Calculated properties

| Formula | Case | Theory | Remark | Change in transition-state energy from the clean surface, with both energies relative to the gas [eV] |
|---|---|---|---|---|
| bond scission in Mo(C₆H₆)₂* to give Mo(C₆H₆)* and C₆H₆* on Mo(110) with a pre-existing NH adlayer of density 9.1 nm⁻² | 1.75 nm² cell | RPBE//rev-vdW-DF2 | the layer has a lower arrangement that the search missed; the barrier may be too high, as the path starts above the reactants' lowest state; the saddle has no imaginary mode on a rigid slab; the clean surface's value is doubtful; DFT didn't follow the whole path; it binds differently on the clean surface | 2.21 |
| reaction Ir(cod)(Cp)* → Ir(cyclo[CCHCHCHCH])(cod)* + H* on Ir(211) precovered with 7.7 CO per nm² | 1.82 nm² cell, cod: 1,5-cyclooctadiene | rev-vdW-DF2 | this method missed its lab check on clean surfaces' barriers; the saddle has no imaginary mode on a rigid slab; the barrier may be too low, as DFT didn't follow the whole path; the clean surface was searched harder than the layer; it binds differently on the clean surface; the clean surface's value is doubtful | 2.04 |
| reaction SiH₃N(CH₃)₂* → SiH₂N(CH₃)₂* + H* on Si-terminated CoSi₂(111) precovered with 3.4 (EtCp) per nm² | 1.49 nm² cell | r2SCAN+rVV10//rev-vdW-DF2 | the same calculation in rev-vdW-DF2 missed its lab check on clean surfaces' barriers; the layer has a lower arrangement that the search missed; the barrier may be too high, as the path starts above the reactants' lowest state; the clean surface was searched harder than the layer; it binds differently on the clean surface; the clean surface's cell may differ in width; the clean surface's value is doubtful | 2.10 |
| CH₃CH₂OH(ads) → CH₃CH₂O(ads) + H(ads) on MeCp-covered Rh(111) (1.9 MeCp/nm²) | 1.57 nm² cell | optB88-vdW//rev-vdW-DF2 | the same calculation in rev-vdW-DF2 missed its lab check on clean surfaces' barriers; it binds differently on the clean surface; the clean surface's cell may differ in width | -0.13 |
| reaction Ru(CH2CHCH2)2(cod)* + O* → Ru(CH2CHCH2)(CH2CCH2)(cod)* + OH* on Ru(0001) precovered with 7.5 O per nm² | 1.59 nm² cell, cod: 1,5-cyclooctadiene | RPBE//rev-vdW-DF2 | the clean surface's cell may differ in width | 0.74 |
| the reaction Ni(CH2CHCH2)(Cp)* → Ni(Cp)* + CH2CHCH2* on Al/Ni-terminated NiAl(110) precovered with 4.3 C2H5 per nm² | 0.94 nm² cell | RPBE//rev-vdW-DF2 | the layer rearranges into a higher form than its reference, and a lower one may exist; DFT didn't follow the whole path; the clean surface's value is doubtful; it binds differently on the clean surface | 2.06 |
| AlF₃* → AlF₂* + F* on C-precovered, Al-terminated Al₃Ta(110) (8.6 C/nm²) | 1.4 nm² cell | optB88-vdW//rev-vdW-DF2 | the same calculation in rev-vdW-DF2 missed its lab check on clean surfaces' barriers; the layer has a lower arrangement that the search missed; the surface itself rearranges; counts from the reactant's rearranged layer; the top may be too high, as its layer is in a higher form than the reactant's; may include a further rebuilding of the surface; it binds differently on the clean surface | -0.80 |
| reaction Si2H6* → SiH3SiH2* + H* on Si-terminated IrSi(011) (axes b < a < c) precovered with 4.4 PF3 per nm² | 1.57 nm² cell | r2SCAN+rVV10//rev-vdW-DF2 | the same calculation in rev-vdW-DF2 missed its lab check on clean surfaces' barriers; the saddle has no imaginary mode on a rigid slab; it binds differently on the clean surface | 0.08 |
| reaction Ti(CH3)Cl3* → Ti(CH2)Cl3* + H* on Al-terminated γ-TiAl(110) precovered with 8.8 Cl per nm² | 1.37 nm² cell | r2SCAN+rVV10//rev-vdW-DF2 | the same calculation in rev-vdW-DF2 missed its lab check on clean surfaces' barriers; the layer has a lower arrangement that the search missed; the surface itself rearranges; counts from the reactant's rearranged layer; the search may have missed a lower arrangement of the layer; may include a further rebuilding of the surface; the layer is metastable; the slab's lower magnetic state isn't used; it binds differently on the clean surface | 1.88 |
| Mo₃Si(110) surface reaction SiH₂I₂* → SiHI₂* + H* (Si-terminated slab, 8.9 at./nm² of preadsorbed Si) | 1.35 nm² cell | r2SCAN+rVV10//rev-vdW-DF2 | the same calculation in rev-vdW-DF2 missed its lab check on clean surfaces' barriers; DFT didn't follow the whole path; it binds differently on the clean surface | 1.37 |
| the reaction Ni(CH2CHCH2)* → Ni* + CH2CHCH2* on Si-terminated NiSi2(111) precovered with 15.6 Ni per nm² | 1.15 nm² cell | r2SCAN+rVV10//rev-vdW-DF2 | the same calculation in rev-vdW-DF2 missed its lab check on clean surfaces' barriers; the saddle has no imaginary mode on a rigid slab; DFT didn't follow the whole path; the clean surface's value is doubtful; it binds differently on the clean surface | 1.03 |
| the reaction Al(N(CH3)2)3* → Al(N(CH3)2)2* + N(CH3)2* on Al-terminated RuAl(100) precovered with 2.5 (Cp) per nm² | 1.61 nm² cell | RPBE//rev-vdW-DF2 | it binds differently on the clean surface; the top lies below the separated reactants or products | 2.73 |
| RuCl₄* dissociating into RuCl₃* and Cl* on Ru/Si-terminated RuSi (CsCl type) (110) precovered with 4.1 N(CH₃)₂ per square nanometre | 0.97 nm² cell | optB88-vdW//rev-vdW-DF2 | the same calculation in rev-vdW-DF2 missed its lab check on clean surfaces' barriers; the saddle has no imaginary mode on a rigid slab; the surface itself rearranges; the layer rearranges into a higher form than its reference, and a lower one may exist | 2.57 |
| elementary step WF₆(ads) + H(ads) → WF₅(ads) + HF(ads) on tetragonal WSi₂(112) (Si termination) precovered with 7.2 H nm⁻² | 1.24 nm² cell | optB88-vdW//rev-vdW-DF2 | the same calculation in rev-vdW-DF2 missed its lab check on clean surfaces' barriers; the layer rearranges into a higher form than its reference, and a lower one may exist; only an estimate, as no saddle converged; the clean surface's value is doubtful; it binds differently on the clean surface | 1.55 |
| the reaction RhCl(CO)2* → RhCl(CO)* + CO* on Si-terminated MnP-type RhSi(011) (axes b < a < c) precovered with 7.6 Cl per nm² | 1.58 nm² cell | optB88-vdW//rev-vdW-DF2 | the same calculation in rev-vdW-DF2 missed its lab check on clean surfaces' barriers; the layer rearranges into a higher form than its reference, and a lower one may exist | 1.67 |
| dissociation of adsorbed Al(CH₃)₂Cl into adsorbed Al(CH₃)₂ and Cl on Al/Co-terminated CoAl(110) with 14.3 preadsorbed Al atoms per nm² | 0.91 nm² cell | rev-vdW-DF2 | this method missed its lab check on clean surfaces' barriers; the clean surface's value is doubtful; further bonds break past the saddle | 0.14 |
| SiH₃CH₃* → CH₃* + SiH₃* step on Si-terminated TaSi₂(101̄2) already holding 7.9 CH₃O* per nm² | 1.53 nm² cell | rev-vdW-DF2 | this method missed its lab check on clean surfaces' barriers; the layer has a lower arrangement that the search missed; the barrier may be too high, as the path starts above the reactants' lowest state; the surface itself rearranges; counts from the reactant's rearranged layer; the top may be too high, as its layer is in a higher form than the reactant's; the search may have missed a lower arrangement of the layer; may include a further rebuilding of the surface; the clean surface's value is doubtful; it binds differently on the clean surface | 3.02 |
| the reaction Co(CH2CHCH2)(CO)3* → Co(CH2CHCH)(CO)3* + H* on Co/Si-terminated CoSi(100) precovered with 3.8 CO per nm² | 1.56 nm² cell | RPBE//rev-vdW-DF2 | the clean surface was searched harder than the layer; the clean surface's value is doubtful; the clean surface's cell may differ in width; it binds differently on the clean surface | 1.14 |
| splitting of adsorbed N(CH₃)₂ into adsorbed CH₃NCH₂ and one hydrogen adatom on the Al-terminated (001) face of theta-phase CuAl₂ precovered with oxygen at an areal density of 13.7 atoms/nm² | 1.46 nm² cell | r2SCAN+rVV10//rev-vdW-DF2 | the same calculation in rev-vdW-DF2 missed its lab check on clean surfaces' barriers; the layer has a lower arrangement that the search missed; the barrier may be too high, as the path starts above the reactants' lowest state; the surface itself rearranges; counts from the reactant's rearranged layer; the top may be too high, as its layer is in a higher form than the reactant's; may include a further rebuilding of the surface | -0.09 |